Calculated properties

Q: What does GGA-PBEsol give for InGaPAs (R3m) (biaxially strained by +3.6% in the (0001) plane)?
A: The atomic volume is 25.3 Å^3/atom.

Task: estimate the GGA-PBEsol result for cadmium titanate (CdTiO₃) (R3c).
Answer: calculated energy gap 2.54 eV
In the lab, CdTiO3 (phase not stated) shows a band gap of 2.8 eV.

Q: What does PBEsol+D3(BJ) give for In₂AlBi₃ (P3m1)?
A: The density of states N(E) averaged over approximately E_F ± 0.2 eV is 0.068 states/eV per atom.

Task: estimate the GGA-PBEsol result for HfTi₂N₂O (I4mm).
Answer: lattice parameter a 3.070 Å, cell parameter along the c axis 13.00 Å, crystal density 8.625 g/cm^3 and average distance from each atom to its closest neighbor 2.092 Å

Q: What does GGA-PBE give for MgZn₇Te₈ (Pm)?
A: The harmonic average of the effective mass of holes over crystal directions is 0.242 m_e.

Task: estimate the DFT-LDA result for Ba₂BiTaO₆ (R3̄) (biaxially strained by +2% in the (0001) plane).
Answer: strain energy 9.775 meV/atom and mean in-plane stress (negative in compression) 5.090 GPa

Q: What does GGA-PBE give for Al₃PAsSb (P3m1) (-1% uniaxial deformation along [112̄0]) (remark: without LO-TO splitting)?
A: The highest-frequency Γ mode without LO–TO splitting is 417 cm-1.

Task: estimate the SevenNet-l3i5 (machine-learned potential) result for Sr₂SbF (P4/mmm) (remark: without LO-TO splitting).
Answer: highest-frequency Γ mode without LO–TO splitting 148 cm-1

Q: What does GGA-PBE give for PrFe2Se4 (Cccm) (remark: 4f levels left out)?
A: The calculated E_CBM − E_VBM over the mesh k-points only (may exceed the true E_g, taken as 0 if below 0.1 eV) is 0.00 eV.

Task: estimate the GGA-PBEsol result for InGa4BN6 (P3m1).
Answer: ΔH_f -0.37 eV/atom

Q: What does GGA-PBEsol give for dinickel germanide (Ni₂Ge) (P6₃/mmc)?
A: The atomic volume is 11.4 Å^3/atom.

Task: estimate the r²SCAN+rVV10 result for rock-salt hafnium nitride (Fm3̄m).
Answer: B_0 289 GPa
Experiment gives it a bulk modulus of 306 GPa (rock salt).

Q: What does r²SCAN give for TaWSSe₃ (P3m1) (-4.5% uniaxial deformation along [112̄0])?
A: The density of states N(E) averaged over approximately E_F ± 0.2 eV is 0.456 states/eV per atom.

Task: estimate the PW91 result for zinc germanium nitride (ZnGeN₂) (P6̄m2) (at a pressure of 0.5 GPa).
Answer: density of states N(E) averaged over approximately E_F ± 0.2 eV 0.391 states/eV per atom

Q: What does HSE06@PBE give for 2H-aluminum phosphide?
A: The calculated minimum direct band gap is 3.155 eV.
In experiments on AlP (cubic, F-43m), the smallest direct gap is 3.6 eV (4.2 K, at Γ point).

Task: estimate the PET-OMAD-S (machine-learned potential) result for TiMoSi₄ (Amm2).
Answer: atomic volume 13.8 Å^3/atom